Within r2SCAN, IrAg53Au6Zn20 (R3m, no. 160) is found to have a bulk modulus of 109 GPa.
Within r2SCAN, a (120) slab of LaNi2Zn3 (Amm2, no. 38) (spin-unpolarized) is found to have a work function of 3.48 eV.
A (001) slab of In2P3N7 (C2/c, no. 15) was studied in r2SCAN, where its surface energy equals 1.01 J/m².
Within r2SCAN, the He interstitial (He_i) in Na2Pd3Pt3GeSi3 (Cmmm, no. 65) (remark: in a cell of 24 atoms) is found to have a binding energy of one added He atom of -0.74 eV and a volume that one added He atom takes up of 2.8 Å³.